Simulation summary

* gas-phase abstraction Si(CH3)3(N(CH3)2) + CH3 → Si(CH3)3(N(CH2)(CH3)) + CH4: transition-state theory with Eckart tunneling on ωB97M-V//ωB97X-D3(BJ) log10 of the rate constant in cm³ molecule⁻¹ s⁻¹ (100 °C, high-pressure limit) -17.2, log10 of the rate constant in cm³ molecule⁻¹ s⁻¹ (200 °C, high-pressure limit) -16.4, log10 of the rate constant in cm³ molecule⁻¹ s⁻¹ (300 °C, high-pressure limit) -15.7, log10 of the rate constant in cm³ molecule⁻¹ s⁻¹ (400 °C, high-pressure limit) -15.3